Computed values

ωB97M-V//r²SCAN+rVV10 run on hydroxylated α-cristobalite SiO₂(101) with 4.9 single silanols per nm², reaction O-Ru(C5H5)* + H2O → O-Ru(OH)* + CpH (co-reactant's ligand exchange; following O-H* + RuCp2 → O-Ru(C5H5)* + CpH; the grafted Ru is bonded to one O and one OH of the surface), 1.63 nm² surface cell (remark: r2SCAN+rVV10 missed its lab check on barriers; a lower path may exist; a spin crossing wasn't calculated; the product has a lower form) finished: E_b,rev from an intermediate state = 0.56 eV
r²SCAN+rVV10 run on Ge(110) surface with all other surface sites capped by H, reaction SiCl3* + H* → SiCl2* + HCl(g) (elimination from an adsorbed fragment; the group's Cl leaves with the other site's H) at two bonded surface atoms (Ge-SiCl3 and Ge-H), 1.36 nm² surface cell (remark: not checked against measurements; a state with two lone dangling bonds may have a lower, spin-polarized form; other bonds change too) finished: barrier for the back reaction of the adsorbed products = 0.33 eV
RPBE//r²SCAN+rVV10 run on Si(111) with a full layer of H, one on each top Si atom, etch step (*Si)SiF3 + HF(g) + HF(g) → *SiH + HF(g) + SiF4(g) (HF breaking the last Si-Si back bond, with a second HF as the proton's relay; once the site has reacted with 2 HF), 1.15 nm² surface cell (remark: r2SCAN+rVV10 missed its lab check on barriers; the relay never takes the proton) finished: E_TS − E_products(ads) = 3.50 eV